We ran r2SCAN on Pd7Pb8 (space group P2/m) and found that its N(E) within ~0.4 eV of EF is 0.468 states/eV per atom.

When YPd4Sb2 (space group P42/mnm) is calculated with r2SCAN, the N(E) within ~0.4 eV of EF is 0.455 states/eV per atom.